Calculated properties

With PBEsol on r²SCAN+rVV10 geometries, we obtain for an unsupported (100) nanosheet comprising 6 cationic layers of orthorhombic Pca21-HfO2 (polar c axis, bare surfaces) (remark: not checked against measurements) a surface energy (mean of both faces) of 1.6 J/m², an energy relative to the bulk monoclinic (P21/c) phase of 489.2 meV per cation, an energy of the crystal that it was cut from relative to the bulk monoclinic (P21/c) phase of 60.0 meV per cation and a magnitude of the difference between its faces' vacuum levels of 0.00 eV.